First-principles data

- HfZrO4 [Pc], Al on Zr's site next to a vacancy of O, polar orthorhombic phase, Hf and Zr in alternate (001) planes, charge +2, spin 1/2, on the O site with 2 Hf and 2 Zr at a mean 2.19 Å, about C1 symmetry, nucleus: Hf with 7 O at 2.02 to 2.34 Å, 2.34 Å from the atom with the most spin: PBEsol on HSE06 geometries (remark: the isotropic part lacks core polarization) isotropic hyperfine coupling constant of ¹⁷⁷Hf -6.44 MHz, axial part (A∥ − A_iso)/2 of the ¹⁷⁷Hf hyperfine tensor 0.39 MHz
- 2,2,6,6-tetramethyl-3,5-heptanedione (enol) adsorbed on hydroxylated α-Al2O3(0001), with 15.3 bridging OH per nm², coverage 0.73 per nm², intact: rev-vdW-DF2//r2SCAN+rVV10 (remark: not checked against measurements) adsorption energy (negative if bound) -0.88 eV
- amorphous-phase Si₂N₂O, one He atom, at one cell's bottleneck, in a ring of 7 Si, 6 N and 1 O atoms, centred 1.91 Å from the nearest atom of the undisturbed glass, closest contact He to O 2.04 Å, at the transition state: r2SCAN+rVV10 (remark: a learned potential made the glass) maximum guest harmonic frequency in the frozen-host approximation 720 cm-1, rigid-host harmonic frequency ω of guest mode 2 (in descending order of frequency) 530 cm-1
- clean W(110) compared with amorphous SiO₂ with an OH density of 4.1 nm⁻², initial uptake of (1-ethyl-1,4-cyclohexadiene)(ethylbenzene)ruthenium with no inhibitor, precursor at 10 Pa: transition-state theory on optB88-vdW//r2SCAN+rVV10 (no better than guessing on published processes) (remark: r2SCAN+rVV10 missed its lab check on sticking probabilities; first steps on ideal surfaces, not a film's selectivity; one patch of a glass that a learned potential made; the limits are for a further step that takes 1 s or no time; the reference surface relaxed to a lower form; the slab has a lower form; this approach missed its lab check on selectivity; uptake on SiO2 is rough; uptake on W(110) may be too high) lower bound on log10(r_uptake on W(110) / r_uptake on SiO₂) at 250 °C 0.0, lower bound on log10(r_uptake on W(110) / r_uptake on SiO₂) at 350 °C 0.0, orders of magnitude by which uptake on W(110) is faster than on SiO₂ at 250 °C, upper limit 4.6, orders of magnitude by which uptake on W(110) is faster than on SiO₂ at 350 °C, upper limit 5.8
- the Σ83 (119)[1-10] symmetric tilt grain boundary in fcc Ag: LAK + Landauer transport (remark: the same calculation in r2SCAN missed its lab check; may include another fault beside the boundary; a lower structure may exist) resistance–area product (RA) 0.0919 fΩ m², mean electron reflectance 7.34 %, conductance per area from the Landauer formula 0.7988 ×10¹⁵ S/m²
- wurtzite-type AlN with yttrium substituted on 33.3% of the cation sites, (0001) film at 0% biaxial strain, one quasi-random Al32Y16N48 cell: LDA (remark: not checked against measurements) lattice parameter a 3.325 Å, unit-cell dimension along the c axis 5.107 Å
- Si₀.₅Ge₀.₅(100)-(2×1) with one H per dimer atom, etch step (*Ge)2(*GeH)SiH + Cl2(g) → (*Ge)2SiHCl + *GeHCl (Cl2 breaking the Si-Ge dimer bond), at a site where one Si atom starts bonded to H at 1.49, Ge at 2.38, Ge at 2.39, Ge at 2.44 Å, 1.22 nm² cell: transition-state theory on HSE06-D3(BJ)//r2SCAN+rVV10 with a ωB97M-V cluster correction (remark: r2SCAN+rVV10 missed its lab check on barriers; a lower path may exist; one random arrangement of the alloy) log10 of the reaction rate per free site (s⁻¹) from the gas at 1 Torr and 25 °C -8.4, log10 of the reaction rate per free site (s⁻¹) from the gas at 1 Torr and 250 °C -3.5, log10 of the reaction rate per free site (s⁻¹) from the gas at 1 Torr and 600 °C -0.7, log10(k/s⁻¹) from the adsorbed state at 25 °C -0.9, log10(k/s⁻¹) from the adsorbed state at 250 °C 4.9
- wurtzite gallium mononitride, arsenic–vacancy complex (As_N–V_N), charge 0, spin 1/2, about Cs symmetry, nucleus: As with 4 Ga at 2.27 to 2.31 Å, part of the defect, 3.56 Å from the atom with the most spin: HSE06 (remark: the isotropic part lacks core polarization; in a test radical the isotropic part was over 25% off the all-electron value) smallest-magnitude principal value of the ⁷⁵As hyperfine tensor -19.3 MHz, ⁷⁵As principal hyperfine coupling constant of intermediate magnitude -19.7 MHz, largest-magnitude principal value of the ⁷⁵As hyperfine tensor -24.3 MHz